Crystal	Symmetry	Theory	Remark	E_mix (ref. La2CdZnSb2O2 and La2CdZnP2O2, both P-4m2) [meV/atom]
La4Cd2Zn2Sb3PO4	Fmm2	r²SCAN	doubtful: it includes the strain energy of another functional's geometry	11.43